[DD-r2SCANH] tetragonal LiAg₃I₄ (I-42m), neutral Li-on-Ag antisite (Li(Ag)) (site 1 of 2), supercell of 32 atoms: calculated largest gap near E_F = 4.092 eV, calculated energy gap between occupied and unoccupied states = 4.092 eV
[r2SCAN] Sn3SeTe2 (P-3m1), S substituting for Se, 1 in 4 (remark: doubtful: the cells may differ in a second way, such as a distortion that only some of them made, so their differences needn't come from the stated change): energy of substitution = -0.1 eV
[PBEsol] trigonal LaCu₂P₂ (P-3m1): B_0 = 107 GPa
[r2SCAN+D3(BJ)] monoclinic HfTi₃S₂Se₄Te₂ (Cm): Hf₂SSe₂Te–Ti₂SSe₂Te mixing energy (Pm endmembers as reference) = 17.58 meV per atom
[PBEsol] PbBiO2F (P21/m), (010) surface, 7.7 Å film: electron affinity = 2.2 eV
[LDA] Cr2As (P4/nmm), (001) surface, 18.7 Å film (remark: doubtful): vacuum work function = 4.3 eV
[HSE06] monoclinic VHf₂NbC₄ (C2/m), (010)-oriented surface, film 7.9 angstroms in thickness: calculated band gap = 0.0 eV
[HISS] monoclinic Cu₂CdSiS₃Se (Cm), (010)-oriented surface, film 7.7 angstroms in thickness (remark: doubtful: it includes the strain energy of another functional's geometry): surface energy per unit area = 0.5 J/m²
[HSE06] tetragonal FeAl₂B₂ (P4/mbm), neutral Al-on-Fe antisite (Al(Fe)), 40 atoms per supercell, pure elements as reference (remark: doubtful: it includes the strain energy of another functional's geometry): defect formation energy = 0.7 eV
[optB88-vdW] Co2Ni4Al9 (R3) (remark: doubtful: it includes the strain energy of another functional's geometry): Co₂Al₃–Ni₂Al₃ mixing energy (P-3m1 endmembers as reference) = -6.569 meV per atom
[HSE06] Mg5Au4Ge (P4/mmm), (110) surface, 9.2 Å film: electronic DOS in a window of about ±0.2 eV centered on the Fermi energy = 0.309 states/eV per atom
[SOGGA] monoclinic Cu2SiS3 (Cc), In substituting for Si, 1 in 6 (remark: doubtful: it includes the strain energy of another functional's geometry): energy of substitution = 0.7 eV